compound  system  method  remark  result
a-In-Ga-O (cation ratio In:Ga = 3:1)  O atom (of those within 4 Å) whose 1s level changes most at an O vacancy (charge 0)  r²SCAN with a full core hole  such values missed their lab check; a learned potential made the glass; some sites may ionize in a larger cell; some sites aren't minima in HSE06; some sites include a lasting rearrangement of the glass  mean O K-edge leading-edge position at 0.25 Mb for the 3 sites with 3 In and 1 Ga in the first coordination shell (1 eV broadening, calibrated to the experimental ZnO peak position) 531.69 eV; ⟨E_onset⟩ of the O K edge (mean of 5 sites coordinated to 4 In, σ_abs = 0.25 Mb, broadening 1 eV, aligned to exp. ZnO peak) 531.18 eV; mean O K-edge leading-edge position at 0.25 Mb for the 3 sites with 1 In and 2 Ga in the first coordination shell (1 eV broadening, calibrated to the experimental ZnO peak position) 531.83 eV; site-averaged O K-edge XANES centroid (28 sites, range 528–548 eV, broadening 1 eV, aligned to the experimental ZnO peak) 538.32 eV; spectral centre of mass of the O K-edge absorption (528 to 548 eV, 1 eV smearing, calibrated using the measured peak of ZnO, minimum among 28 sites) 537.62 eV
In-Ga-Zn oxide (amorphous, 5:1:6 metal atomic ratio)  O atom (of those within 4 Å) whose 1s level changes most at an O vacancy (charge 0)  LAK with a full core hole on r²SCAN geometries  such values missed their lab check; a learned potential made the glass; some sites may ionize in a larger cell; some sites include a lasting rearrangement of the glass  mean O K-edge leading-edge position at 0.25 Mb for the 5 sites with 1 In and 3 Zn in the first coordination shell (1 eV broadening, calibrated to the experimental ZnO peak position) 531.61 eV; site-averaged O K-edge XANES centroid (26 sites, range 528–548 eV, broadening 1 eV, aligned to the experimental ZnO peak) 538.34 eV; spectral centre of mass of the O K-edge absorption (528 to 548 eV, 1 eV smearing, calibrated using the measured peak of ZnO, minimum among 26 sites) 537.80 eV; O K-edge absorption centroid (528–548 eV, 1 eV broadening, calibrated to the measured ZnO peak, maximum over 26 sites) 538.76 eV; site-to-site scatter of the normalized first moment of the O K-edge absorption spectrum (1σ, 26 sites) 0.23 eV; mean O K-edge absorption centroid energy of the 3 O atoms bonded to 1 Ga and 3 Zn (window 528–548 eV, broadening 1 eV, energy scale calibrated to the measured peak of ZnO) 538.50 eV
a-In-Zn-O (cation ratio In:Zn = 5:1)  O atom (neighbours In at 2.11 Å (which has 6 O), Zn at 2.14 Å (5 O), In at 2.15 Å (5 O), In at 2.20 Å (6 O)), defect-free, quenched sample 4, 1 eV broadening, energy scale calibrated to ZnO's measured peak  r²SCAN with half a core hole  such values missed their lab check; a learned potential made the glass  O K-edge absorption threshold (taken at a cross-section of 0.25 Mb) 531.66 eV; center of mass of the O K-edge XAS spectrum between 528 and 548 eV 538.47 eV; position of the 1st of 3 absorption peaks at the O K edge 533.6 eV; absorption peak position E_peak at the O K edge (peak 2 of 3) 537.4 eV; oxygen K-edge NEXAFS peak position (3rd peak out of 3) 539.3 eV
a-Ga-Zn-O (cation ratio Ga:Zn = 1:1)  O atom (neighbours Ga at 1.86 Å (which has 4 O), Ga at 1.90 Å (4 O), Ga at 1.90 Å (4 O)), defect-free, quenched sample 3, 1 eV broadening, energy scale calibrated to ZnO's measured peak  LAK with a full core hole on r²SCAN geometries  such values missed their lab check; a learned potential made the glass  O K-edge absorption threshold (taken at a cross-section of 0.25 Mb) 533.03 eV; center of mass of the O K-edge XAS spectrum between 528 and 548 eV 538.62 eV; position of the 1st of 2 absorption peaks at the O K edge 535.3 eV; absorption peak position E_peak at the O K edge (peak 2 of 2) 537.9 eV
Ga2O3 (amorphous)  O atom (of a hydroxyl; neighbours Ga at 1.85 Å (which has 4 O), Ga at 1.93 Å (5 O); H at 1.021 Å; 1.02 Å from the defect) at interstitial H (charge +1; as a hydroxyl; nearest metals Ga at 2.3 Å, Ga at 2.3 Å, Ga at 2.5 Å, Ga at 2.5 Å and Ga at 3.1 Å), 1 eV broadening, energy scale calibrated to ZnO's measured peak  r²SCAN with half a core hole  such values missed their lab check; a learned potential made the glass  O K-edge absorption threshold (taken at a cross-section of 0.25 Mb) 533.74 eV; center of mass of the O K-edge XAS spectrum between 528 and 548 eV 540.90 eV; position of the 1st of 3 absorption peaks at the O K edge 535.0 eV; absorption peak position E_peak at the O K edge (peak 2 of 3) 538.8 eV; oxygen K-edge NEXAFS peak position (3rd peak out of 3) 541.9 eV
amorphous In-Ga-Zn oxide (In:Ga:Zn = 2:1:1)  O atom (neighbours In at 2.07 Å (which has 5 O), In at 2.13 Å (6 O), In at 2.24 Å (6 O), In at 2.29 Å (5 O)), defect-free, quenched sample 5, 1 eV broadening, energy scale calibrated to ZnO's measured peak  r²SCAN with a full core hole  such values missed their lab check; a learned potential made the glass  O K-edge absorption threshold (taken at a cross-section of 0.25 Mb) 531.62 eV; center of mass of the O K-edge XAS spectrum between 528 and 548 eV 538.40 eV; position of the 1st of 2 absorption peaks at the O K edge 533.1 eV; absorption peak position E_peak at the O K edge (peak 2 of 2) 538.7 eV
a-In-Zn-O (cation ratio In:Zn = 1:5)  O atom (neighbours Zn at 1.95 Å (which has 4 O), Zn at 1.96 Å (4 O), Zn at 1.96 Å (4 O), Zn at 2.01 Å (4 O)), defect-free, quenched sample 4, 1 eV broadening, energy scale calibrated to ZnO's measured peak  r²SCAN with half a core hole  such values missed their lab check; a learned potential made the glass  O K-edge absorption threshold (taken at a cross-section of 0.25 Mb) 532.03 eV; center of mass of the O K-edge XAS spectrum between 528 and 548 eV 538.87 eV; position of the 1st of 4 absorption peaks at the O K edge 535.9 eV; absorption peak position E_peak at the O K edge (peak 2 of 4) 538.8 eV; oxygen K-edge NEXAFS peak position (3rd peak out of 4) 542.7 eV; O K-edge XANES peak energy (peak 4 of 4) 546.0 eV
reduced-density amorphous InGaZnO4 (ρ = 5.24 g cm⁻³)  O atom (neighbours Ga at 1.82 Å (which has 4 O), Zn at 1.98 Å (5 O), In at 2.08 Å (5 O)), defect-free, quenched sample 7, 1 eV broadening, energy scale calibrated to ZnO's measured peak  r²SCAN with half a core hole  such values missed their lab check; a learned potential made the glass  O K-edge absorption threshold (taken at a cross-section of 0.25 Mb) 531.43 eV; center of mass of the O K-edge XAS spectrum between 528 and 548 eV 539.05 eV; position of the 1st of 3 absorption peaks at the O K edge 535.1 eV; absorption peak position E_peak at the O K edge (peak 2 of 3) 537.9 eV; oxygen K-edge NEXAFS peak position (3rd peak out of 3) 542.4 eV
In-Ga-Zn oxide (amorphous, 1:4:1 metal atomic ratio)  O atom (neighbours Ga at 1.81 Å (which has 5 O), Ga at 1.89 Å (5 O), Ga at 1.95 Å (5 O)), defect-free, quenched sample 8, 1 eV broadening, energy scale calibrated to ZnO's measured peak  r²SCAN with a full core hole  such values missed their lab check; a learned potential made the glass  O K-edge absorption threshold (taken at a cross-section of 0.25 Mb) 532.69 eV; center of mass of the O K-edge XAS spectrum between 528 and 548 eV 539.34 eV; position of the 1st of 4 absorption peaks at the O K edge 534.1 eV; absorption peak position E_peak at the O K edge (peak 2 of 4) 538.4 eV; oxygen K-edge NEXAFS peak position (3rd peak out of 4) 540.8 eV; O K-edge XANES peak energy (peak 4 of 4) 545.6 eV
In-Ga-Zn oxide (amorphous, 4:1:1 metal atomic ratio)  O atom (neighbours Ga at 1.86 Å (which has 4 O), Zn at 2.02 Å (4 O), In at 2.24 Å (5 O), In at 2.43 Å (6 O); 2.14 Å from the defect) at an O vacancy (charge +2; the missing O was bonded to 2 In and 1 Ga; nearest metals In at 2.0 Å, Ga at 2.1 Å, In at 2.7 Å, Zn at 3.1 Å and Ga at 3.1 Å), 1 eV broadening, energy scale calibrated to ZnO's measured peak  r²SCAN with half a core hole  such values missed their lab check; a learned potential made the glass  O K-edge absorption threshold (taken at a cross-section of 0.25 Mb) 531.62 eV; center of mass of the O K-edge XAS spectrum between 528 and 548 eV 538.62 eV; position of the 1st of 4 absorption peaks at the O K edge 534.0 eV; absorption peak position E_peak at the O K edge (peak 2 of 4) 535.6 eV; oxygen K-edge NEXAFS peak position (3rd peak out of 4) 538.0 eV; O K-edge XANES peak energy (peak 4 of 4) 546.4 eV
In-Ga-Zn oxide (amorphous, 10:1:1 metal atomic ratio)  O atom (neighbours In at 2.01 Å (which has 6 O), In at 2.10 Å (6 O), In at 2.11 Å (6 O)), defect-free, quenched sample 7, 1 eV broadening, energy scale calibrated to ZnO's measured peak  LAK with a full core hole on r²SCAN geometries  such values missed their lab check; a learned potential made the glass  O K-edge absorption threshold (taken at a cross-section of 0.25 Mb) 531.08 eV; center of mass of the O K-edge XAS spectrum between 528 and 548 eV 538.72 eV; position of the 1st of 5 absorption peaks at the O K edge 533.0 eV; absorption peak position E_peak at the O K edge (peak 2 of 5) 536.4 eV; oxygen K-edge NEXAFS peak position (3rd peak out of 5) 539.3 eV; O K-edge XANES peak energy (peak 4 of 5) 542.8 eV
In-Ga-Zn oxide (amorphous, 1:3:2 metal atomic ratio)  O atom (of a hydroxyl; neighbours Ga at 1.95 Å (which has 4 O), Zn at 2.00 Å (5 O), Zn at 2.22 Å (4 O); H at 1.003 Å; 1.0 Å from the defect) at interstitial H (charge +1; as a hydroxyl; nearest metals Ga at 2.3 Å, Zn at 2.4 Å, Zn at 2.5 Å, Zn at 2.7 Å and Ga at 2.9 Å), 1 eV broadening, energy scale calibrated to ZnO's measured peak  r²SCAN with a full core hole  such values missed their lab check; a learned potential made the glass; includes a lasting rearrangement of the glass  O K-edge absorption threshold (taken at a cross-section of 0.25 Mb) 534.04 eV; center of mass of the O K-edge XAS spectrum between 528 and 548 eV 539.85 eV; position of the 1st of 3 absorption peaks at the O K edge 536.1 eV; absorption peak position E_peak at the O K edge (peak 2 of 3) 539.8 eV; oxygen K-edge NEXAFS peak position (3rd peak out of 3) 546.5 eV
a-In-Ga-O (cation ratio In:Ga = 2:1)  O atom (neighbours In at 2.02 Å (which has 5 O), In at 2.05 Å (5 O), In at 2.19 Å (6 O); 2.14 Å from the defect) at an O vacancy (charge +2; the missing O was bonded to 4 In; nearest metals In at 2.3 Å, In at 2.3 Å, In at 2.5 Å, In at 2.7 Å and Ga at 3.8 Å), 1 eV broadening, energy scale calibrated to ZnO's measured peak  r²SCAN with half a core hole  such values missed their lab check; a learned potential made the glass  O K-edge absorption threshold (taken at a cross-section of 0.25 Mb) 531.25 eV; center of mass of the O K-edge XAS spectrum between 528 and 548 eV 538.53 eV; position of the 1st of 3 absorption peaks at the O K edge 533.3 eV; absorption peak position E_peak at the O K edge (peak 2 of 3) 538.4 eV; oxygen K-edge NEXAFS peak position (3rd peak out of 3) 547.2 eV
In-Ga-Zn oxide (amorphous, 3:1:1 metal atomic ratio)  O atom (neighbours In at 2.06 Å (which has 5 O), In at 2.12 Å (6 O), In at 2.17 Å (7 O)), defect-free, quenched sample 7, 1 eV broadening, energy scale calibrated to ZnO's measured peak  LAK with a full core hole on r²SCAN geometries  such values missed their lab check; a learned potential made the glass  O K-edge absorption threshold (taken at a cross-section of 0.25 Mb) 531.42 eV; center of mass of the O K-edge XAS spectrum between 528 and 548 eV 538.35 eV; position of the 1st of 3 absorption peaks at the O K edge 533.1 eV; absorption peak position E_peak at the O K edge (peak 2 of 3) 537.2 eV; oxygen K-edge NEXAFS peak position (3rd peak out of 3) 540.9 eV
In-Ga-Zn oxide (amorphous, 2:1:2 metal atomic ratio)  O atom (neighbours Ga at 1.86 Å (which has 5 O), Zn at 2.01 Å (4 O), In at 2.08 Å (5 O)), defect-free, quenched sample 5, 1 eV broadening, energy scale calibrated to ZnO's measured peak  LAK with a full core hole on r²SCAN geometries  such values missed their lab check; a learned potential made the glass  O K-edge absorption threshold (taken at a cross-section of 0.25 Mb) 531.70 eV; center of mass of the O K-edge XAS spectrum between 528 and 548 eV 538.35 eV; position of the 1st of 3 absorption peaks at the O K edge 533.8 eV; absorption peak position E_peak at the O K edge (peak 2 of 3) 536.2 eV; oxygen K-edge NEXAFS peak position (3rd peak out of 3) 543.1 eV
a-Ga-Zn-O (cation ratio Ga:Zn = 1:5)  O atom (neighbours Zn at 1.88 Å (which has 4 O), Zn at 1.97 Å (4 O), Zn at 2.01 Å (4 O), Zn at 2.06 Å (4 O)), defect-free, quenched sample 1, 1 eV broadening, energy scale calibrated to ZnO's measured peak  r²SCAN with half a core hole  such values missed their lab check; a learned potential made the glass  O K-edge absorption threshold (taken at a cross-section of 0.25 Mb) 531.65 eV; center of mass of the O K-edge XAS spectrum between 528 and 548 eV 538.94 eV; position of the 1st of 3 absorption peaks at the O K edge 537.1 eV; absorption peak position E_peak at the O K edge (peak 2 of 3) 542.3 eV; oxygen K-edge NEXAFS peak position (3rd peak out of 3) 545.0 eV
amorphous Ga-Zn oxide (Ga:Zn = 5:1)  O atom (neighbours Ga at 1.91 Å (which has 4 O), Ga at 1.93 Å (5 O), Ga at 1.99 Å (5 O)), defect-free, quenched sample 2, 1 eV broadening, energy scale calibrated to ZnO's measured peak  r²SCAN with half a core hole  such values missed their lab check; a learned potential made the glass  O K-edge absorption threshold (taken at a cross-section of 0.25 Mb) 532.30 eV; center of mass of the O K-edge XAS spectrum between 528 and 548 eV 539.59 eV; position of the 1st of 3 absorption peaks at the O K edge 534.2 eV; absorption peak position E_peak at the O K edge (peak 2 of 3) 541.2 eV; oxygen K-edge NEXAFS peak position (3rd peak out of 3) 547.3 eV
amorphous Ga-Zn oxide (Ga:Zn = 1:2)  O atom (neighbours Zn at 1.91 Å (which has 4 O), Zn at 1.96 Å (3 O), Zn at 2.00 Å (4 O), Zn at 2.14 Å (4 O); 2.91 Å from the defect) at an O vacancy (charge +2; the missing O was bonded to 3 Zn; nearest metals Zn at 1.8 Å, Zn at 1.9 Å, Ga at 3.0 Å, Ga at 3.1 Å and Ga at 3.2 Å), 1 eV broadening, energy scale calibrated to ZnO's measured peak  r²SCAN with half a core hole  such values missed their lab check; a learned potential made the glass; includes a lasting rearrangement of the glass  O K-edge absorption threshold (taken at a cross-section of 0.25 Mb) 531.81 eV; center of mass of the O K-edge XAS spectrum between 528 and 548 eV 538.86 eV; position of the 1st of 3 absorption peaks at the O K edge 534.4 eV; absorption peak position E_peak at the O K edge (peak 2 of 3) 541.8 eV; oxygen K-edge NEXAFS peak position (3rd peak out of 3) 544.4 eV
In-Ga-Zn oxide (amorphous, 2:3:1 metal atomic ratio)  O atom (neighbours Ga at 1.98 Å (which has 5 O), Zn at 2.04 Å (4 O), In at 2.09 Å (5 O), In at 2.21 Å (6 O)), defect-free, quenched sample 8, 1 eV broadening, energy scale calibrated to ZnO's measured peak  r²SCAN with a full core hole  such values missed their lab check; a learned potential made the glass  O K-edge absorption threshold (taken at a cross-section of 0.25 Mb) 531.64 eV; center of mass of the O K-edge XAS spectrum between 528 and 548 eV 538.96 eV; position of the 1st of 3 absorption peaks at the O K edge 534.5 eV; absorption peak position E_peak at the O K edge (peak 2 of 3) 539.1 eV; oxygen K-edge NEXAFS peak position (3rd peak out of 3) 546.3 eV
a-In-Zn-O (cation ratio In:Zn = 1:2)  O atom (neighbours Zn at 1.90 Å (which has 4 O), Zn at 1.94 Å (4 O), Zn at 1.98 Å (4 O), Zn at 1.98 Å (4 O)), defect-free, quenched sample 5, 1 eV broadening, energy scale calibrated to ZnO's measured peak  r²SCAN with half a core hole  such values missed their lab check; a learned potential made the glass  O K-edge absorption threshold (taken at a cross-section of 0.25 Mb) 532.29 eV; center of mass of the O K-edge XAS spectrum between 528 and 548 eV 538.95 eV; O K-edge absorption peak energy (single peak) 537.1 eV
In-Ga-Zn oxide (amorphous, 4:2:3 metal atomic ratio)  O atom (neighbours Ga at 1.80 Å (which has 4 O), Zn at 2.02 Å (5 O), In at 2.05 Å (5 O)), defect-free, quenched sample 5, 1 eV broadening, energy scale calibrated to ZnO's measured peak  LAK with a full core hole on r²SCAN geometries  such values missed their lab check; a learned potential made the glass  O K-edge absorption threshold (taken at a cross-section of 0.25 Mb) 531.27 eV; center of mass of the O K-edge XAS spectrum between 528 and 548 eV 538.98 eV; position of the 1st of 4 absorption peaks at the O K edge 533.8 eV; absorption peak position E_peak at the O K edge (peak 2 of 4) 536.1 eV; oxygen K-edge NEXAFS peak position (3rd peak out of 4) 538.0 eV; O K-edge XANES peak energy (peak 4 of 4) 540.7 eV
a-In-Ga-O (cation ratio In:Ga = 1:2)  O atom (neighbours Ga at 1.85 Å (which has 4 O), Ga at 1.92 Å (4 O), In at 2.11 Å (5 O); 2.26 Å from the defect) at an O vacancy (charge +2; the missing O was bonded to 1 In and 2 Ga; nearest metals Ga at 2.0 Å, Ga at 2.3 Å, In at 2.5 Å, Ga at 2.9 Å and Ga at 3.1 Å), 1 eV broadening, energy scale calibrated to ZnO's measured peak  r²SCAN with a full core hole  such values missed their lab check; a learned potential made the glass  O K-edge absorption threshold (taken at a cross-section of 0.25 Mb) 532.42 eV; center of mass of the O K-edge XAS spectrum between 528 and 548 eV 538.48 eV; position of the 1st of 4 absorption peaks at the O K edge 533.9 eV; absorption peak position E_peak at the O K edge (peak 2 of 4) 535.5 eV; oxygen K-edge NEXAFS peak position (3rd peak out of 4) 538.5 eV; O K-edge XANES peak energy (peak 4 of 4) 545.7 eV
a-Ga-Zn-O (cation ratio Ga:Zn = 2:1)  O atom (neighbours Ga at 1.84 Å (which has 4 O), Ga at 1.86 Å (4 O), Zn at 1.91 Å (4 O)), defect-free, quenched sample 1, 1 eV broadening, energy scale calibrated to ZnO's measured peak  r²SCAN with half a core hole  such values missed their lab check; a learned potential made the glass  O K-edge absorption threshold (taken at a cross-section of 0.25 Mb) 532.97 eV; center of mass of the O K-edge XAS spectrum between 528 and 548 eV 539.09 eV; O K-edge absorption peak energy (single peak) 537.4 eV
In-Ga-Zn oxide (amorphous, 1:1:2 metal atomic ratio)  O atom (of a hydroxyl; neighbours Ga at 1.87 Å (which has 4 O), In at 2.16 Å (5 O); H at 1.006 Å; 1.01 Å from the defect) at interstitial H (charge +1; as a hydroxyl; nearest metals Ga at 2.5 Å, Zn at 2.6 Å, Ga at 2.7 Å, In at 2.7 Å and In at 2.8 Å), 1 eV broadening, energy scale calibrated to ZnO's measured peak  LAK with a full core hole on r²SCAN geometries  such values missed their lab check; a learned potential made the glass; includes a lasting rearrangement of the glass  O K-edge absorption threshold (taken at a cross-section of 0.25 Mb) 533.33 eV; center of mass of the O K-edge XAS spectrum between 528 and 548 eV 539.88 eV; position of the 1st of 2 absorption peaks at the O K edge 536.6 eV; absorption peak position E_peak at the O K edge (peak 2 of 2) 540.2 eV
In-Ga-Zn oxide (amorphous, 2:2:1 metal atomic ratio)  O atom (neighbours Zn at 1.93 Å (which has 5 O), In at 2.13 Å (5 O), In at 2.23 Å (6 O), In at 2.61 Å (6 O)), defect-free, quenched sample 8, 1 eV broadening, energy scale calibrated to ZnO's measured peak  LAK with a full core hole on r²SCAN geometries  such values missed their lab check; a learned potential made the glass  O K-edge absorption threshold (taken at a cross-section of 0.25 Mb) 531.18 eV; center of mass of the O K-edge XAS spectrum between 528 and 548 eV 538.44 eV; position of the 1st of 5 absorption peaks at the O K edge 532.5 eV; absorption peak position E_peak at the O K edge (peak 2 of 5) 534.2 eV; oxygen K-edge NEXAFS peak position (3rd peak out of 5) 538.0 eV; O K-edge XANES peak energy (peak 4 of 5) 543.2 eV
amorphous In-Ga oxide (In:Ga = 1:5)  O atom (neighbours Ga at 1.84 Å (which has 4 O), Ga at 1.85 Å (5 O), Ga at 1.95 Å (5 O)), defect-free, quenched sample 2, 1 eV broadening, energy scale calibrated to ZnO's measured peak  r²SCAN with half a core hole  such values missed their lab check; a learned potential made the glass  O K-edge absorption threshold (taken at a cross-section of 0.25 Mb) 533.20 eV; center of mass of the O K-edge XAS spectrum between 528 and 548 eV 539.40 eV; position of the 1st of 2 absorption peaks at the O K edge 535.0 eV; absorption peak position E_peak at the O K edge (peak 2 of 2) 539.2 eV
amorphous In-Zn oxide (In:Zn = 2:1)  O atom (neighbours In at 2.03 Å (which has 5 O), In at 2.15 Å (6 O), In at 2.18 Å (6 O)), defect-free, quenched sample 5, 1 eV broadening, energy scale calibrated to ZnO's measured peak  r²SCAN with half a core hole  such values missed their lab check; a learned potential made the glass  O K-edge absorption threshold (taken at a cross-section of 0.25 Mb) 530.82 eV; center of mass of the O K-edge XAS spectrum between 528 and 548 eV 538.49 eV; position of the 1st of 4 absorption peaks at the O K edge 533.4 eV; absorption peak position E_peak at the O K edge (peak 2 of 4) 537.7 eV; oxygen K-edge NEXAFS peak position (3rd peak out of 4) 539.9 eV; O K-edge XANES peak energy (peak 4 of 4) 546.4 eV
amorphous In-Ga-Zn oxide (In:Ga:Zn = 5:1:3)  O atom (neighbours Zn at 1.90 Å (which has 4 O), Zn at 2.01 Å (4 O), Zn at 2.03 Å (4 O), In at 2.29 Å (5 O); 3.36 Å from the defect) at an O vacancy (charge +2; the missing O was bonded to 2 In and 2 Zn; nearest metals In at 2.1 Å, Zn at 2.4 Å, In at 2.6 Å, Zn at 2.8 Å and Zn at 2.8 Å), 1 eV broadening, energy scale calibrated to ZnO's measured peak  r²SCAN with half a core hole  such values missed their lab check; a learned potential made the glass; includes a lasting rearrangement of the glass  O K-edge absorption threshold (taken at a cross-section of 0.25 Mb) 531.54 eV; center of mass of the O K-edge XAS spectrum between 528 and 548 eV 538.73 eV; position of the 1st of 4 absorption peaks at the O K edge 533.7 eV; absorption peak position E_peak at the O K edge (peak 2 of 4) 536.8 eV; oxygen K-edge NEXAFS peak position (3rd peak out of 4) 542.7 eV; O K-edge XANES peak energy (peak 4 of 4) 546.6 eV
a-In-Zn-O (cation ratio In:Zn = 1:3)  O atom (neighbours Zn at 1.96 Å (which has 4 O), Zn at 2.05 Å (4 O), Zn at 2.09 Å (4 O), In at 2.16 Å (6 O)), defect-free, quenched sample 6, 1 eV broadening, energy scale calibrated to ZnO's measured peak  LAK with a full core hole on r²SCAN geometries  such values missed their lab check; a learned potential made the glass  O K-edge absorption threshold (taken at a cross-section of 0.25 Mb) 531.72 eV; center of mass of the O K-edge XAS spectrum between 528 and 548 eV 538.37 eV; position of the 1st of 3 absorption peaks at the O K edge 534.2 eV; absorption peak position E_peak at the O K edge (peak 2 of 3) 538.9 eV; oxygen K-edge NEXAFS peak position (3rd peak out of 3) 542.6 eV